First-principles data

Compound & Case & Method & Remark & Result \\
\hline
bare AlN (10$\bar{1}$0) substrate & surface N atom (bonded to 3 Al, and to Si of the adsorbate; 0.1 Å above the adsorbate-free surface's top heavy atom) beside reacted SiH3(NMe2) (split into C2H8NSi (on Al and N) and H (on Al)), coverage 1.08 × 10¹⁴ cm⁻² & r2SCAN ΔSCF on r2SCAN+rVV10 geometries & its lab check passed, but had no case like this; other products may be lower & BE(N 1s) relative to E$_{vac}$ of the surface prior to adsorption (single-line experimental calibration) 402.09 eV; ΔBE(N 1s) vs. the substrate peak 0.98 eV; N 1s BE shift from the substrate line (initial-state part only) 0.70 eV; final-state component of the N 1s CLS (referenced to the substrate line) 0.28 eV \\
bare (010)-oriented β-Ga$_{2}$O$_{3}$ surface & N atom (in C6H18HfN3; bonded to 2 C and Hf) of the adsorbed product of the step Hf(NMe2)4 → Hf(NMe2)3* + NMe2*, coverage 0.73 × 10¹⁴ cm⁻² & PBEsol ΔSCF on r2SCAN+rVV10 geometries & its lab check passed, but had no case like this; the surface is metastable, as it has a lower form; the product may have lower forms & BE(N 1s) relative to E$_{vac}$ of the surface prior to adsorption (single-line experimental calibration) 404.07 eV \\
β-Si3N4(0001) with 6.0 Si-H and 6.0 NH per nm² & surface N atom (bonded to 2 Si, and to O of the adsorbate; 0.3 Å above the adsorbate-free surface's top heavy atom) beside reacted O3 (split into OH (with H from the slab, on Si), O (on Si) and O (on N)), coverage 0.67 × 10¹⁴ cm⁻² & HSE06 ΔSCF on r2SCAN+rVV10 geometries & its lab check passed, but had no case like this; other products may be lower; less sure, as electrons probably drifted into a level that the hole pulls down & BE(N 1s) relative to E$_{vac}$ of the surface prior to adsorption (single-line experimental calibration) 404.17 eV; ΔBE(N 1s) vs. the substrate peak 2.68 eV \\
bare TiN (100) substrate & surface N atom (bonded to 5 Ti, and to Si of the adsorbate; 0.2 Å above the adsorbate-free surface's top heavy atom) beside the adsorbed product of the step SiH2(NEt2)2 → SiH2(NEt2)* + NEt2*, coverage 0.86 × 10¹⁴ cm⁻² & PBEsol ΔSCF on r2SCAN+rVV10 geometries & its lab check passed, but had no case like this; the program warned about the relaxation's electronic state; the product may have lower forms & N 1s core-level binding energy relative to E$_{F}$ (calibrated against one experimental peak) 397.96 eV; ΔBE(N 1s) vs. the substrate peak 0.53 eV \\
GaN (10$\bar{1}$0) face with all top gallium sites singly occupied by NH$_{2}$ and all top nitrogen sites singly occupied by hydrogen & surface N atom (bonded to 2 H and Ga, and to Mo of the adsorbate; donating an H bond to N; level with the adsorbate-free surface's top heavy atom) beside intact adsorbed MoO2Cl2, coverage 1.01 × 10¹⁴ cm⁻² & r2SCAN ΔSCF on r2SCAN+rVV10 geometries & its lab check passed, but had no case like this & BE(N 1s) relative to E$_{vac}$ of the surface prior to adsorption (single-line experimental calibration) 402.73 eV; ΔBE(N 1s) vs. the substrate peak 1.66 eV; N 1s BE shift from the substrate line (initial-state part only) 0.56 eV; final-state component of the N 1s CLS (referenced to the substrate line) 1.10 eV \\
hydroxylated m-ZrO$_{2}$(001) at a bridging OH coverage of 7.5 nm⁻² & N atom (in C6H16HfN2; bonded to 2 C and Hf, and to Zr of the surface) of the adsorbed product of the step O-H* + O-Hf(NEtMe)3* → (O)2Hf(NEtMe)2* + HNEtMe (earlier: Hf(NEtMe)4 binds at O-H and loses NEtMe as HNEtMe), coverage 0.93 × 10¹⁴ cm⁻² & HSE06 ΔSCF on r2SCAN+rVV10 geometries & its lab check passed, but had no case like this; the product may have lower forms & BE(N 1s) relative to E$_{vac}$ of the surface prior to adsorption (single-line experimental calibration) 402.80 eV \\
hydroxylated (0001) slab of wurtzite ZnO (bridging OH: 5.6 nm⁻²) & N atom (in C8H21N2Sn; bonded to 2 C and Sn, and to Zn of the surface; one of 2 alike) of the adsorbed product of the step O-H* + Sn(tBu)(NMe2)3 → O-Sn(tBu)(NMe2)2* + HNMe2, coverage 0.92 × 10¹⁴ cm⁻² & PBEsol ΔSCF on r2SCAN+rVV10 geometries & its lab check passed, but had no case like this; the slab has an unscreened polarization field; the slab's own field lowers the top's lines by roughly 0.2 eV against the substrate's; the product may have lower forms & BE(N 1s) relative to E$_{vac}$ of the surface prior to adsorption (single-line experimental calibration) 401.67 eV \\
bare NiAl (110) substrate & N atom (in a molecule with no bond to the surface; bonded to 2 C and Ta; N-C 1.44 to 1.45 Å, N-Ta 2.04 Å; one of 4 alike) of intact adsorbed Ta(NMe2)5, coverage 1.08 × 10¹⁴ cm⁻² & PBEsol ΔSCF on r2SCAN+rVV10 geometries & its lab check passed, but had no case like this; the hole is probably overscreened in this small cell & N 1s core-level binding energy relative to E$_{F}$ (calibrated against one experimental peak) 397.75 eV \\
hydroxylated rutile SnO$_{2}$(110) slab, 4.7 terminal OH and 4.7 μ-OH per nm² & N atom (in C4H12N2Sn; bonded to 2 C and Sn) of the adsorbed product of the step O-H* + O-Sn(NMe2)3* → (O)2Sn(NMe2)2* + HNMe2 (earlier: Sn(NMe2)4 binds at O-H and loses NMe2 as HNMe2), coverage 0.78 × 10¹⁴ cm⁻² & r2SCAN ΔSCF on r2SCAN+rVV10 geometries & its lab check passed, but had no case like this; the product may have lower forms & BE(N 1s) relative to E$_{vac}$ of the surface prior to adsorption (single-line experimental calibration) 403.68 eV \\
clean (111) surface of copper & N atom (in C6H14N; bonded to 2 C, and to 2 Cu of the surface) of the adsorbed product of the step SiH3(NiPr2) → SiH3* + NiPr2*, coverage 1.14 × 10¹⁴ cm⁻² & RPBE ΔSCF on r2SCAN+rVV10 geometries & its lab check passed, but had no case like this; the product may have lower forms & N 1s core-level binding energy relative to E$_{F}$ (calibrated against one experimental peak) 397.38 eV \\
bare cubic TaN(100), distorted & N atom (bonded to Ta of the surface) of adsorbed atomic N, coverage 0.65 per nm² & r2SCAN ΔSCF on r2SCAN+rVV10 geometries & its lab check passed, but had no case like this; the thin slab distorts; the surface is metastable, as it has a lower form; the slab is probably too thin, so it may be 0.4 eV off; a bond of the surface opens & N 1s core-level binding energy relative to E$_{F}$ (calibrated against one experimental peak) 394.87 eV; ΔBE(N 1s) vs. the substrate peak -3.55 eV; N 1s BE shift from the substrate line (initial-state part only) -3.82 eV; final-state component of the N 1s CLS (referenced to the substrate line) 0.27 eV \\
bare Cu2O(111) & N atom (in C6H16NSi; bonded to 2 C and Si, and to Cu of the surface) of reacted SiH3(NiPr2) (split into C6H16NSi (on Cu and O) and H (on Cu)), coverage 0.81 per nm² & r2SCAN ΔSCF on r2SCAN+rVV10 geometries & its lab check passed, but had no case like this; another termination may be more stable; the surface is metastable, as it has a lower form; includes a rearrangement of the slab; other products may be lower & BE(N 1s) relative to E$_{vac}$ of the surface prior to adsorption (single-line experimental calibration) 404.58 eV \\
amorphous Ta2O5 with 4.7 OH per nm² & N atom (in C8H19N2Ta; bonded to C and Ta) of the adsorbed product of the step O-H* + O-Ta(NtBu)(NEt2)2* → (O)2Ta(NtBu)(NEt2)* + HNEt2 (earlier: Ta(NtBu)(NEt2)3 binds at O-H and loses NEt2 as HNEt2), coverage 0.79 per nm² & PBEsol ΔSCF on r2SCAN+rVV10 geometries & its lab check passed, but had no case like this; one small patch, and a learned potential made the glass; the surface is metastable, as it has a lower form; the product may have lower forms & BE(N 1s) relative to E$_{vac}$ of the surface prior to adsorption (single-line experimental calibration) 401.22 eV \\
α-cristobalite SiO2(101) with 4.9 single silanols per nm² & N atom (in C10H24N3O3W; bonded to C and W; one of 2 alike) of the adsorbed product of the step O-W(NtBu)2(NMe2)* + O3 → O-W(NtBu)2(NMeCH2-OOOH)* (earlier: W(NtBu)2(NMe2)2 binds at O-H and loses NMe2 as HNMe2), coverage 0.61 per nm² & HSE06 ΔSCF on r2SCAN+rVV10 geometries & its lab check passed, but had no case like this; the product may have lower forms & BE(N 1s) relative to E$_{vac}$ of the surface prior to adsorption (single-line experimental calibration) 402.98 eV \\
anatase TiO$_{2}$(001) hydroxylated to 4.7 terminal OH groups/nm² & N atom (in C2H8NOTi; bonded to H, 2 C and Ti; donating an H bond to O) of the adsorbed product of the step (O)2Ti(NMe2)2* + H2O → (O)2Ti(NMe2)(OH)* + HNMe2 (earlier: Ti(NMe2)4 binds at O-H and loses NMe2 as HNMe2, then the grafted group loses NMe2 as HNMe2 to another O-H), coverage 0.78 × 10¹⁴ cm⁻² & PBEsol ΔSCF on r2SCAN+rVV10 geometries & its lab check passed, but had no case like this; the real surface's full reconstruction is left out; one NMe2 had taken a further hydrogen beforehand, which the equation doesn't show; the product may have lower forms & BE(N 1s) relative to E$_{vac}$ of the surface prior to adsorption (single-line experimental calibration) 406.05 eV \\
monoclinic HfO$_{2}$ ($\bar{1}$11) surface after fluorination (18.3 × 10¹⁴ F atoms/cm²) & N atom (bonded to 2 C and Hf; one of 2 alike) of intact adsorbed HfCp(NMe2)3, coverage 0.76 × 10¹⁴ cm⁻² & r2SCAN ΔSCF on r2SCAN+rVV10 geometries & its lab check passed, but had no case like this; the surface is metastable, as it has a lower form; a bond of the surface opens & BE(N 1s) relative to E$_{vac}$ of the surface prior to adsorption (single-line experimental calibration) 404.19 eV \\
Ir(111)-(2×2) with 0.25 ML of O in fcc sites & N atom (bonded to 2 C and Si; one of 2 alike) of intact adsorbed SiH2(NMe2)2, coverage 0.98 × 10¹⁴ cm⁻² & RPBE ΔSCF on r2SCAN+rVV10 geometries & its lab check passed, but had no case like this; at best metastable, as a reacted form is lower & N 1s core-level binding energy relative to E$_{F}$ (calibrated against one experimental peak) 398.56 eV \\
bare InP(110) & N atom (bonded to 2 C and Hf; one of 2 alike) of intact adsorbed Hf(NMe2)4, coverage 0.68 per nm² & HSE06 ΔSCF on r2SCAN+rVV10 geometries & its lab check passed, but had no case like this & BE(N 1s) relative to E$_{vac}$ of the surface prior to adsorption (single-line experimental calibration) 402.88 eV \\
bare hexagonal La2O3(0001) & N atom (bonded to H and 2 Si, and to La of the surface) of intact adsorbed SiMe3(NHSiMe3), coverage 0.83 per nm² & PBEsol ΔSCF on r2SCAN+rVV10 geometries & its lab check passed, but had no case like this; a little less sure, as it converged slowly & BE(N 1s) relative to E$_{vac}$ of the surface prior to adsorption (single-line experimental calibration) 402.73 eV \\
bare Pd(111) & N atom (in NH2; bonded to 2 H, and to 2 Pd of the surface) of the adsorbed product of the step NH3 → NH2* + H* (NH3 dissociates at a bond to H), coverage 0.95 per nm² & r2SCAN ΔSCF on r2SCAN+rVV10 geometries & the product may have lower forms & N 1s core-level binding energy relative to E$_{F}$ (calibrated against one experimental peak) 397.73 eV \\
bilayer of a-Al$_{2}$O$_{3}$ on top of a-InGaZn$_{4}$O$_{7}$ & added N atom (bonded to 4 Al at 1.78 to 2.14 Å; 5.3 Å into the amorphous Al2O3 from the interface) at an O vacancy with added N (charge -1; 5.3 Å into the amorphous Al2O3 from the interface) in a stack & HSE06 ΔSCF & atoms' shifts narrowly missed their lab check; one small model of the interface & core-level N 1s binding energy (on a scale that puts the mean O 1s line of the amorphous Al2O3 at 531 eV, calibrated to one measured line of each element) 395.57 eV \\
bare Ge(100) in the p(2×2) buckled-dimer reconstruction & N atom (in C2H6N; bonded to 2 C, and to Ge of the surface) of the adsorbed product of the step Hf(NMe2)3* → Hf(NMe2)2* + NMe2* (earlier: Hf(NMe2)4 dissociates at its bond to NMe2), coverage 0.78 × 10¹⁴ cm⁻² & PBEsol ΔSCF on r2SCAN+rVV10 geometries & its lab check passed, but had no case like this; the product may have lower forms & BE(N 1s) relative to E$_{vac}$ of the surface prior to adsorption (single-line experimental calibration) 402.83 eV \\
Ru(0001)-(1×1)-H with H in all fcc hollows & N atom (in C12H33HfN4, which has no bond to the surface; bonded to H, 2 C and Hf) of reacted Hf(NEtMe)4 (turned into C12H33HfN4 (with H from the slab, with no bond to the surface)), coverage 0.63 × 10¹⁴ cm⁻² & r2SCAN ΔSCF on r2SCAN+rVV10 geometries & its lab check passed, but had no case like this; other products may be lower; the hole is probably overscreened in this small cell & N 1s core-level binding energy relative to E$_{F}$ (calibrated against one experimental peak) 400.53 eV \\
Si(100)-(2×1):F with F–Si–Si–F dimers & N atom (in C2H6N; bonded to 2 C, and to Si of the surface) of reacted Ta(NMe2)5 (split into C8H24FN4Ta (with F from the slab, with no bond to the surface) and C2H6N (on Si)), coverage 0.85 × 10¹⁴ cm⁻² & HSE06 ΔSCF on r2SCAN+rVV10 geometries & its lab check passed, but had no case like this; other products may be lower & BE(N 1s) relative to E$_{vac}$ of the surface prior to adsorption (single-line experimental calibration) 404.08 eV \\
m-ZrO$_{2}$(010) with TiN(001) top and bottom electrodes and 5.5 additional O atoms per nm² & N atom (bonded to 5 Ti at 2.05 to 2.12 Å; 2.2 Å from the defect's centre; 4.3 Å into the electrode from the electrode's other outer plane) at a Ti vacancy (4.3 Å into the electrode from the electrode's outer plane) in a stack & LAK ΔSCF on r2SCAN geometries & atoms' shifts narrowly missed their lab check; one small model of the interface & Fermi-level-referenced N 1s binding energy (calibrated with one measured line) 396.52 eV; N 1s core-level shift (CLS) referenced to the mean binding energy within the electrode in the absence of the defect -0.60 eV \\
clean (0001) surface of cobalt & N atom (in C6H18N3Ti; bonded to 2 C and Ti, and to Co of the surface) of the adsorbed product of the step Ti(NMe2)4 → Ti(NMe2)3* + NMe2*, coverage 1.19 × 10¹⁴ cm⁻² & r2SCAN ΔSCF on r2SCAN+rVV10 geometries & its lab check passed, but had no case like this; the product may have lower forms & N 1s core-level binding energy relative to E$_{F}$ (calibrated against one experimental peak) 398.27 eV \\
TiN(001)/a-SiO$_{2}$/TiN(001) (+1.7 O/nm²) & N atom (bonded to 1 Si at 1.72 Å and 5 Ti at 2.16 to 2.66 Å; 3.0 Å from the defect's centre; 0.5 Å outside the electrode's outer plane) at an N vacancy (in the electrode's outer plane) in a stack & r2SCAN ΔSCF & atoms' shifts narrowly missed their lab check; one small model of the interface & Fermi-level-referenced N 1s binding energy (calibrated with one measured line) 397.57 eV; N 1s core-level shift (CLS) referenced to the mean binding energy within the electrode in the absence of the defect 0.35 eV \\
amorphous InGaZnO$_{4}$ with 6.9 OH groups/nm² & N atom (in C8H18N2W; bonded to C and W, and to Ga of the surface) of the adsorbed product of the step O-H* + O-W(NtBu)2(NMe2)* → (O)2W(NtBu)2* + HNMe2 (earlier: W(NtBu)2(NMe2)2 binds at O-H and loses NMe2 as HNMe2), coverage 0.86 × 10¹⁴ cm⁻² & PBEsol ΔSCF on r2SCAN+rVV10 geometries & its lab check passed, but had no case like this; one small patch, and a learned potential made the glass; the surface is metastable, as it has a lower form; the product may have lower forms & BE(N 1s) relative to E$_{vac}$ of the surface prior to adsorption (single-line experimental calibration) 402.52 eV \\
SiO$_{2}$/4H-SiC(11$\bar{2}$0) stack & added N atom (bonded to 3 Si at 1.78 to 1.79 Å; 2.5 Å into the 4H-SiC from the interface) at N on C's site with added H (charge 0; 2.1 Å into the 4H-SiC from the interface) in a stack & PBEsol ΔSCF on HSE06 geometries & atoms' shifts narrowly missed their lab check; one small model of the interface & N 1s BE (vs. 4H-SiC VBM, calibrated to one measured line) 396.70 eV \\
bare (010) surface of NiSi (space group Pnma, b < a and b < c) & N atom (bonded to 2 C and Ta; N-C 1.45 to 1.46 Å, N-Ta 2.05 Å) of intact adsorbed Ta(NMe2)5, coverage 0.44 × 10¹⁴ cm⁻² & RPBE ΔSCF on r2SCAN+rVV10 geometries & its lab check passed, but had no case like this; the thin slab distorts; the surface is metastable, as it has a lower form; at best metastable, as a reacted form is lower; a charge-transfer final state, so the main line may lie higher & N 1s core-level binding energy relative to E$_{F}$ (calibrated against one experimental peak) 398.81 eV \\
Si$_{0.5}$Ge$_{0.5}$(100)-p(2×2) (clean, asymmetric-dimer model) & N atom (bonded to H and 2 C, and to Si of the surface) of intact adsorbed HNMe2, coverage 0.82 × 10¹⁴ cm⁻² & PBEsol ΔSCF on r2SCAN+rVV10 geometries & one random arrangement of the alloy & BE(N 1s) relative to E$_{vac}$ of the surface prior to adsorption (single-line experimental calibration) 406.12 eV \\
(001)Si/HfO$_{2}$ structure & added N atom (bonded to 2 H at 1.01 to 1.02 Å and 1 Si at 1.73 Å; 0.7 Å into the amorphous HfO2 from the interface) at a Si dangling bond (backed by two Si and one O) with added NH2 (charge 0; 0.4 Å into the amorphous HfO2 from the interface) in a stack & r2SCAN ΔSCF on HSE06 geometries & atoms' shifts narrowly missed their lab check; one small model of the interface & Si-VBM-referenced N 1s binding energy E$_{b}$ with single-line calibration to experiment 397.93 eV \\